At the r2SCAN+rVV10 level, MgCs2Se2 (Ibam) shows a B0 of 22 GPa.
At the r²SCAN level, ReYB4 (Pbam) shows a B0 of 238 GPa.
According to r²SCAN, Sr10AgO2(PO4)6 (P-3) has a B0 of 80 GPa.
According to PBEsol, In7HfV7O32C (Cm) has a B0 of 84 GPa.
According to r²SCAN, Ta4WGe3 (I4/mcm) has a B0 of 223 GPa.
According to r2SCAN+U, Sc3FeNiLi3O8 (C2) has a B0 of 143 GPa.
At the r²SCAN level, Y2Po3 (Fddd) shows a B0 of 30 GPa.
According to r²SCAN, Zr2Ta4Al7 (R-3m) has a B0 of 148 GPa.